formula, space group, case, functional, remark, result, observed
ScGa2AlN4, #10, lattice fixed to that of ScIn2AlN4, HSE06, -, computed smallest direct gap 2.097 eV, -
Ra2AsI, #166, -, HSE06, -, computed smallest direct gap 1.960 eV, -
Ga4AlBN6, #146, under 2 GPa, DD-PBE0+SOC, -, computed smallest direct gap 4.428 eV, -
CsRb2TaPo4, #121, -, r²SCANh, -, computed smallest direct gap 1.866 eV, -
Ga2BAs3, I-4m2, +3% biaxial strain in the (001) plane, HSE06, -, computed smallest direct gap 1.187 eV, -
Li3H3I2ClBr3, Cm, +0.5% biaxial strain in the (001) plane, HSE06, -, computed smallest direct gap 5.248 eV, -
LiSr2NS, #123, -, HSE06, -, computed smallest direct gap 1.417 eV; median energy of the optical transitions 6.205 eV, -
Cd5SSeTe3, R3m, on the lattice of Hg5SSeTe3, HISS, -, computed smallest direct gap 1.338 eV, -
Ge3Se4O2, #1, (010) in-plane biaxial strain of -1.2%, GW (G0W0 from r²SCAN), -, computed smallest direct gap 2.849 eV, -
hexagonal CdS, -, "ε_[1-100] = -0.75%, uniaxial", HISS+SOC, -, "computed smallest direct gap 2.666 eV; energy relative to the unstrained cell 0.250 meV/atom; uniaxial stress, positive in tension -0.415 GPa", "unstrained CdS (hexagonal, P63mc): band gap = 2.42 eV"
Mg2BrI3, #6, "ε_[010] = +3%, uniaxial", DD-r²SCANH, -, computed smallest direct gap 5.705 eV, -
CuGa2PSe2, #119, -, PBEsol, -, computed smallest direct gap 0.163 eV, -
AlBN2, #26, (100) in-plane biaxial strain of -1.2%, HSE06, -, computed smallest direct gap 6.088 eV, -
CaC2-II, #15, -, DD-RSH-CAM, -, computed smallest direct gap 5.191 eV, -
Sr2HfS4, Pbam, -, r²SCAN+D3(BJ), -, computed smallest direct gap 1.865 eV, -
TaOs2In, #225, -, HSE12s, doubtful, computed smallest direct gap 1.143 eV, -